First-principles data

rev-vdW-DF2 run on clean α-Al₂O₃(0001) surface, ordered monolayer of the thiol C6HF5S (R-SH → RS* + H*, R = pentafluorophenyl, H* on a surface anion), 2.56 molecules per nm², 1 per cell (remark: this kind of calculation missed its lab check; such changes were mostly too negative) finished: change in work function on coating (the step in the vacuum level, with no band bending) = 0.60 eV
rev-vdW-DF2 run on clean Cu(111), ordered monolayer of the phosphonic acid C6H7O3P (R-PO(OH)2 → RPO3* + H2, R = phenyl), 4.55 molecules per nm², 2 per cell (remark: this kind of calculation missed its lab check; such changes were mostly too negative) finished: change in work function on coating = -1.28 eV
rev-vdW-DF2 run on adsorbate-free monoclinic HfO₂(1̄11) surface, ordered monolayer of the sulfonic acid C4H10O3S (R-SO3H → RSO3* + H*, R = butyl, H* on a surface anion), 2.29 molecules per nm², 1 per cell (remark: this kind of calculation missed its lab check; such changes were mostly too negative) finished: change in work function on coating (the step in the vacuum level, with no band bending) = -1.34 eV